Computed values

## single Sn adatom at a square-microfacet (A-type) step on the Zn(0001) surface
r2SCAN+rVV10 results
remark: this method missed its lab check on barriers
ledge diffusion barrier, hopping at the foot of the step: 0.282 eV
energy barrier for an adatom at the upper step edge to hop down to the lower terrace: 0.585 eV
interlayer diffusion barrier by the exchange (push-out) mechanism, from the upper step edge: 0.033 eV

## single Al adatom at an A-type step on Al(111) with W in every other edge site
RPBE results
remark: the same calculation in r2SCAN+rVV10 missed its lab check on barriers; the adatom is metastable, as it's lower once it enters or rearranges the surface; probably depends on the cell's size; the added element's arrangement is assumed
ledge diffusion barrier, hopping at the foot of the step: 0.694 eV
energy barrier for an adatom at the upper step edge to hop down to the lower terrace: 0.012 eV
E_ES (hopping), descent saddle relative to terrace saddle: -0.082 eV
interlayer diffusion barrier by the exchange (push-out) mechanism, from the upper step edge: 0.012 eV